Simulation summary

Task: estimate the transition-state theory on r²SCAN+rVV10 result for the reaction [C3H4F3S]* + MoCl5 → Cl* + [C3H4F3S]MoCl4 at a full inhibitor layer of CF3C2H4SH (bound by CF3C2H4SH + OH* → C3H4SF3* + H2O; 2.7 per nm²), less one molecule per cell, on amorphous Al2O3 film surface with an areal OH density of 7.2/nm² (1.11 nm² cell, gas at 10 Pa) (remark: not checked against measurements; from a constrained structure, not a true saddle; one patch of a glass that a learned potential made; the products lie above the transition state; the slab has a lower form; with estimated vibrations).
Answer: log10 of the net rate per site in s⁻¹, ignoring competing reactions (250 °C) 4.1, log10 of the net rate per site in s⁻¹, ignoring competing reactions (400 °C) 4.1 and log10 of the net rate per site in s⁻¹, ignoring competing reactions (550 °C) 4.0

Q: What does transition-state theory on ωB97M-V//r²SCAN+rVV10 give for the reaction O-H* + InCp → O-In* + CpH (InCp = (cyclopentadienyl)indium) at a full inhibitor layer of (dimethylamino)trimethylsilane (bound by SiMe3(NMe2) + H* → SiC3H9* + C2H7N; 2.8 per nm²) on amorphous SiO2 with 4.1 OH per nm² (1.45 nm² cell, gas at 10 Pa) (remark: not checked against measurements; one patch of a glass that a learned potential made; the slab has a lower form; with estimated vibrations)?
A: The log10 of the net rate per site in s⁻¹, ignoring competing reactions (150 °C) is -11.8, the log10 of the net rate per site in s⁻¹, ignoring competing reactions (250 °C) is -9.4 and the log10 of the net rate per site in s⁻¹, ignoring competing reactions (350 °C) is -7.7.